Simulation summary

transition-state theory on r2SCAN+rVV10 run on amorphous HfO2 with 6.7 OH/nm², reaction Hf(NMe2)4 → HfC8H24N4(H)* (in which the surface's O-H bond parts, with what it took from the surface in brackets; Hf(NMe2)4 = tetrakis(dimethylamido)hafnium) at a full inhibitor layer of pyrrole (bound by pyrrole + OH* → C4H4N* + H2O; 3.3 per nm²), less one molecule per cell,, 1.19 nm² periodic slab, gas held at 10 Pa (remark: not checked against measurements; from a constrained structure, not a true saddle; one patch of a glass that a learned potential made; with estimated vibrations) finished: log10 of the prefactor of the reaction from the adsorbed state in s⁻¹ (250 °C) = 9.9, log10 of the rate constant of the reaction from the adsorbed state in s⁻¹ (250 °C) = 12.8
transition-state theory on r2SCAN+rVV10 run on bare Ru(0001), reaction HfCp(NMe2)3 → Hf(C5H5)(NMe2)2* + NMe2* (HfCp(NMe2)3 = (cyclopentadienyl)tris(dimethylamido)hafnium) at a full inhibitor layer of ethanol (bound by EtOH → C2H5O* + ½ H2; 5.7 per nm²), less one molecule per cell,, 1.57 nm² cell, gas at 10 Pa (remark: not checked against measurements; an unconfirmed saddle; the inhibitors move aside, over an unknown barrier; with estimated vibrations) finished: log10 of the prefactor of the reaction from the adsorbed state in s⁻¹ (250 °C) = 8.4, log10 of the rate constant of the reaction from the adsorbed state in s⁻¹ (250 °C) = -3.5